scalar-relativistic r2SCAN predicts that a single gas-phase pair of neutral Ti and Ag atoms (lowest electronic state found, the interaction energy over the bare nuclei's repulsion) (remark: not checked against measurements) has a ratio of the interatomic potential to the unscreened nuclear Coulomb repulsion at 0.25 Å of 0.178, a ratio of the interatomic potential to the unscreened nuclear Coulomb repulsion at 0.3 Å of 0.140, a ratio of the interatomic potential to the unscreened nuclear Coulomb repulsion at 0.35 Å of 0.110, a ratio of the interatomic potential to the unscreened nuclear Coulomb repulsion at 0.4 Å of 0.0877, a ratio of the interatomic potential to the unscreened nuclear Coulomb repulsion at 0.45 Å of 0.0711 and a ratio of the interatomic potential to the unscreened nuclear Coulomb repulsion at 0.5 Å of 0.0585.

RPBE//rev-vdW-DF2 predicts that C2H6* → 2 CH3* on Al-terminated Al3Ti(110) (remark: not checked against measurements) has an energy change of the surface reaction, each species adsorbed on its own of 0.62 eV.

ωB97M-V/SMD//B3LYP-D4 gives Si–O bond scission in Si(CH3)2(OH)-OSi(OH)3, a molecular model of low-k organosilicate glass, via acidic hydrolysis with H3O⁺ in water (3 further explicit waters, etchant at 1 mol/L, associative path) (remark: this method missed its lab check; probably too high, as the hydronium must stay beside the bond) an electronic energy of the reactant complex relative to the isolated reactants of -53.4 kJ mol⁻¹, a ΔE_elec of TS1 (Si–O formation, H transfer) vs. separated reactants of 24.7 kJ mol⁻¹, an electronic energy of the intermediate (IM, adduct) relative to the separated-reactant asymptote of 17.9 kJ mol⁻¹, a relative electronic energy of TS2 (Si-O scission, separated reactants as zero) of 21.9 kJ mol⁻¹ and a ΔE_elec of the product complex vs. separated reactants of -30.8 kJ mol⁻¹.

r2SCAN meta-GGA gives a defect pair of an O vacancy defect and Mg replacing Hf in monoclinic HfO2 (charge -2, on the O site with 4 Hf at 2.14 to 2.25 Å) (remark: the vacancy's electrons may be shared out unevenly) a QTAIM charge of a single O atom 2.1 Å away from the defect centre of -1.40 e, a QTAIM charge of a single O atom 2.2 Å away from the defect centre of -1.39 e, a mean Bader charge on 2 O atoms at 2.3 Å from the defect centre of -1.33 e, a QTAIM charge of a single Hf atom 2.6 Å away from the defect centre of 2.08 e, a QTAIM charge of a single Hf atom 2.7 Å away from the defect centre of 2.35 e and a QTAIM charge of a single O atom 2.9 Å away from the defect centre of -1.31 e.

HSE06+rVV10 on r2SCAN+rVV10 geometries gives one Cr atom on free-standing monolayer 1T-PtSe2 with one Se vacancy in the upper face (remark: the same calculation in r2SCAN+rVV10 missed its lab check) a transition-state energy for penetration relative to the free atom of -1.29 eV and a transition-state energy of through-layer migration, adatom on the pristine layer as reference of 0.23 eV.

rev-vdW-DF2//r2SCAN+rVV10 predicts that the reaction GaCH3(g) + H* → GaH(CH3)* (insertion in a surface bond) at a surface P atom on H-covered InP(001)-2×2 (one H on each dimer, 1.39 nm² cell) (remark: not checked against measurements) has an adsorption energy before reaction (negative if bound) of -0.66 eV and an energy of reaction, from isolated reactants to product of -1.41 eV.

HSE06 hybrid DFT gives F on O's site in rhombohedral BaTiO3 (R3m) (remark: this method missed its lab check on levels) a 300 K emission peak width (FWHM) for capture of a VBM hole by the 0 charge state of 0.74 eV.

r2SCAN+rVV10 gives an W adatom on monolayer 1H-MoS2 (free-standing, one S vacancy in the upper face) under 6% biaxial tension (where it lands from above) a QB(W) of 0.73 e, a Hirshfeld spin population of W, N↑ − N↓ of 0.00 μB, a M_tot of 0 μB, a d_min(W–S) of 2.37 angstrom and a d_min(W–Mo) of 2.46 angstrom.

r2SCAN+rVV10 gives one Na atom on free-standing monolayer 1H-MoTe2 with one Mo vacancy (at the transition state for passing through) (remark: the spin state depends on the k-mesh) a Hirshfeld spin population of Na, N↑ − N↓ of 0.01 μB and a M_tot of 1 μB.

HSE06 hybrid DFT gives interstitial H near the interface of SiO2 on the polar faces of 4H-SiC (0.6 Å into the amorphous SiO2 from interface 1, the Si face, (0001), of 4H-SiC against SiO2, bonded to 1 Si at charge +1, bonded to 1 Si at charge -1) (remark: one site in one model) a net spin magnetic moment in charge state 0 of 1 μB, a shortest bond length of the H atom, to Si, charge state 0 of 1.484 angstrom, an IAO partial charge on H (charge state 0) of -0.12 e and a Hirshfeld spin moment of the C atom carrying the most spin, charge state 0 of 0.65 μB.

ωB97M-V/SMD//B3LYP-D4 predicts that the aqueous cleavage of the Si-Ge bond of Si(OSiH3)2(GeH3)-GeH3 (a cluster model of SiGe under its native oxide) by water (3 further explicit waters, in pure water, direct path with no adduct) (remark: this method missed its lab check; the change with temperature is unreliable; ωB97M-V's barriers for Ge and SiGe are far above those from measured etch rates) has a ΔG‡(80 °C, largest rise from reactants or any earlier minimum) of 81.0 kJ mol⁻¹, a base-10 logarithm of the per-bond Eyring rate (s⁻¹) in neat water at 80 °C of 0.9, a ΔG‡(160 °C, largest rise from reactants or any earlier minimum) of 94.4 kJ mol⁻¹ and a base-10 logarithm of the per-bond Eyring rate (s⁻¹) in neat water at 160 °C of 1.6.

r2SCAN with semicore states predicts that an In atom (bonded to 6 O at 2.11 to 2.34 Å) in InGaZnO4 in a low-density amorphous state at 5.53 g/cm³ (defect-free, quenched sample 8) (remark: such values missed their lab check, which had only other elements; a learned potential made the glass; the sign means little, as η is near 1) has a nuclear quadrupole interaction constant C_Q(¹¹⁵In) of -213 MHz.

transition-state theory on rev-vdW-DF2//r2SCAN+rVV10 gives the reaction N-H* + Mo(NtBu)2(NMe2)2 → N-Mo(NtBu)2(NMe2)* + HNMe2 (Mo(NtBu)2(NMe2)2 = bis(tert-butylimido)bis(dimethylamido)molybdenum) on amorphous Si3N4 with 4.3 NH2 and 4.3 NH per nm² (2.33 nm² cell, gas at 10 Pa) (remark: this method missed its lab check on sticking probabilities; its edge-sharing tetrahedra may be unusually reactive; one patch of a glass that a learned potential made; the slab has a lower form) an Arrhenius activation energy of the reaction from the adsorbed state at 250 °C of 0.64 eV, a log10 of the surface reaction rate constant relative to the adsorbed state, k in s⁻¹, T = 250 °C of 3.8, a log10 of the rate constant of the reverse reaction in s⁻¹ at 250 °C of 11.7 and a lg of the reactive collision probability at the surface at 250 °C of -7.3.

r2SCAN meta-GGA gives a Ga atom (neighbours O at 1.78, 1.82, 1.88 and 1.88 Å; nearest metal Ga at 2.98 Å; 4.59 Å from the defect) at an O vacancy (charge +1; the missing O was bonded to 2 Ga and 1 Zn; nearest metals Ga at 1.9 Å, Ga at 1.9 Å, Zn at 2.6 Å, Ga at 3.1 Å and Ga at 3.3 Å) in amorphous Ga-Zn-O with Ga:Zn = 5:1 (remark: not checked against measurements; a learned potential made the glass; this method's Ga and In couplings were 30 to 70% too small in two measured radicals; the isotropic part lacks core polarization; this form is never the stable one in HSE06) an isotropic average Tr(A)/3 of the ⁶⁹Ga hyperfine tensor of 59.1 MHz, a ⁶⁹Ga hyperfine tensor principal component with the smallest absolute value of 55.2 MHz, a ⁶⁹Ga hyperfine tensor eigenvalue of second-largest magnitude of 55.9 MHz and a principal ⁶⁹Ga hyperfine coupling constant of largest magnitude of 66.2 MHz.

r2SCAN+rVV10 gives an Mo(110) substrate with a pseudomorphic Nb coating (3 monolayers) a WF of 4.83 eV, a shortest distance between the first layer and substrate Mo atoms of 2.80 angstrom, a Bader charge per atom in the first layer of 0.19 e, a magnitude of the topmost atomic layer's Hirshfeld magnetic moment per atom (spin only) of 0.00 μB and an Ed − EF of the surface layer of 1.01 eV.

PBEsol + Boltzmann transport with a constant mean free path predicts that tetragonal Nb5Ge3 (r2SCAN structure) (remark: the same calculation in r2SCAN missed its lab check) has a low-field ordinary Hall constant at 295 K for a field applied along the a direction (positive if hole-like) of -4.67 ×10⁻¹⁰ m³/C, an ordinary part of the weak-field Hall coefficient at 295 K for H//c (RH < 0 if electron-like) of -4.80 ×10⁻¹⁰ m³/C and an ordinary ⟨RH⟩ (295 K, B → 0, orientation average) of -4.71 ×10⁻¹⁰ m³/C.